DFT results

Task: estimate the DFT-r2SCAN result for Nb substituting for W in CaWO4 [I41/amd] (1 in 6).
Answer: calculated max. energy gap near EF 4.648 eV and calculated gap between the highest occupied and lowest unoccupied levels 0.127 eV